DFT results

Within rev-vdW-DF2, the band of the bend of OH bonded to Al and Si (one mode per cell) at the reacting site after the step O-SiMe3* + Al2Me6 → O-Al2Me5* + SiMe4 (earlier: SiMe3(NMe2) binds at O-H and loses NMe2 as HNMe2) on α-cristobalite SiO2(101) surface with 4.9 single silanol groups per nm² (A_cell = 1.6 nm²) (remark: such values missed their lab check in r2SCAN+rVV10; the product may have lower forms) is found to have a harmonic frequency of 1056 cm^-1.